First-principles data

At the r2SCAN level, Ta4Pt4Al3In [P-43m] shows a formation energy per atom of -0.7 eV atom⁻¹.

According to r2SCAN, a Ni dopant on a Ga site in rocksalt gallium(II) telluride [Fm-3m] (1 in 16) has a ΔE<sub>sub</sub> of 0.4 eV.

According to HSE06, Sr2Ca3Ir2 [P-1] has a mean density of states in a window of roughly ±0.4 eV centred on E<sub>F</sub> of 0.399 states/eV per atom.

According to r²SCAN+D3(BJ), MgOsO<sub>4</sub> [Cmmm] has a computed energy band gap of 0.4 eV.

According to PET-OMat-S+D3(BJ) (machine-learned potential), CuAg3Zn2Si2S8 [P1] has a K<sub>0</sub> of 72 GPa.

According to PBEsol, a Mg dopant on a Ti site in ramsdellite-type titania (1 in 8) has a computed E<sub>gap</sub> (HOMO-LUMO) of 0.433 eV.

At the HSE12s level, a neutral Te vacancy (site 3 of 4) in Ba<sub>2</sub>GeTe<sub>5</sub> [Cm] (32-atom cell) shows a mean density of states in a window of roughly ±0.4 eV centred on E<sub>F</sub> of 0.079 states/eV per atom.

According to r²SCAN+rVV10, the (10-10) NiZn<sub>2</sub>Al<sub>6</sub> surface [P-62m] (6.0 Å film) has a mean density of states in a window of roughly ±0.2 eV centred on E<sub>F</sub> of 0.361 states/eV per atom.

According to PBEsol+DMFT, the (110) surface of TiPd2Zn3 [P4mm] (4.5 Å film) has a maximum long-time d-shell magnetic moment in the paramagnetic phase of 0.757 Bohr magnetons, a maximum instantaneous local moment of a d shell of 1.855 Bohr magnetons and a quasiparticle mass enhancement of 1.514.

At the r2SCAN level, SrMgAu2Ga2 [P-3m1] shows a V/N of 21 A^3/atom.

According to TM, a Rh dopant on a Fe site in isoferroplatinum (FePt<sub>3</sub>) (1 in 8) (remark: not the ground state; doubtful: it includes the strain energy of another functional's geometry) has a ΔE<sub>sub</sub> of 0.6 eV.

At the PBEsol level, a neutral Ni vacancy (site 1 of 3) in La<sub>2</sub>Ni<sub>4</sub>GeSi<sub>3</sub> [P-4m2] (30-atom cell) shows a mean density of states in a window of roughly ±0.4 eV centred on E<sub>F</sub> of 0.613 states/eV per atom.

At the HSE06 level, LaGd<sub>2</sub>Al<sub>3</sub>F<sub>18</sub> [Immm] shows a computed energy band gap of 9.3 eV.

At the LDA level, full-Heusler MgPd<sub>2</sub>Sb shows a computed energy band gap of 0.0 eV.

According to r2SCAN, PtRh3Al4 [Im-3m] has a mean density of states in a window of roughly ±0.4 eV centred on E<sub>F</sub> of 0.445 states/eV per atom.

At the r2SCAN level, the (110) surface of TaPdZn2 [P4/mmm] (8.1 Å film) shows a mean density of states in a window of roughly ±0.2 eV centred on E<sub>F</sub> of 0.586 states/eV per atom.